First-principles data

At the DFT-r2SCAN level, AuIrZr4 (No. 123) shows a reflectivity for light of wavelength 450 nm of 57 %, a reflectivity for light of wavelength 550 nm of 59 %, a reflectivity for light of wavelength 633 nm of 57 % and a reflectivity for light of wavelength 650 nm of 56 %.
At the DFT-r2SCAN level, Cu5Ga7La (No. 44) shows a reflectivity for light of wavelength 450 nm of 65 %, a reflectivity for light of wavelength 550 nm of 70 %, a reflectivity for light of wavelength 633 nm of 68 % and a reflectivity for light of wavelength 650 nm of 68 %.
According to DFT-r2SCAN, AlGe3La2Pt4 (No. 115) has a reflectivity for light of wavelength 450 nm of 44 %, a reflectivity for light of wavelength 550 nm of 41 %, a reflectivity for light of wavelength 633 nm of 48 % and a reflectivity for light of wavelength 650 nm of 49 %.
According to DFT-r2SCAN, Mg5Ga4Sn (P4/mmm) has a reflectivity for light of wavelength 450 nm of 79 %, a reflectivity for light of wavelength 550 nm of 69 %, a reflectivity for light of wavelength 633 nm of 83 % and a reflectivity for light of wavelength 650 nm of 83 %.
According to DFT-r2SCAN, Ba2CaZn3 (No. 65) has a reflectivity for light of wavelength 450 nm of 57 %, a reflectivity for light of wavelength 550 nm of 59 %, a reflectivity for light of wavelength 633 nm of 58 % and a reflectivity for light of wavelength 650 nm of 58 %.
According to DFT-r2SCAN, NbCoRu2 (P4/mmm) has a reflectivity for light of wavelength 450 nm of 65 %, a reflectivity for light of wavelength 550 nm of 64 %, a reflectivity for light of wavelength 633 nm of 63 % and a reflectivity for light of wavelength 650 nm of 63 %.
According to DFT-r2SCAN, LaPt4In6 (I-42m) has a reflectivity for light of wavelength 450 nm of 57 %, a reflectivity for light of wavelength 550 nm of 57 %, a reflectivity for light of wavelength 633 nm of 54 % and a reflectivity for light of wavelength 650 nm of 53 %.
According to DFT-r2SCAN, Mo2NiPt (No. 59) has a reflectivity for light of wavelength 450 nm of 62 %, a reflectivity for light of wavelength 550 nm of 60 %, a reflectivity for light of wavelength 633 nm of 59 % and a reflectivity for light of wavelength 650 nm of 60 %.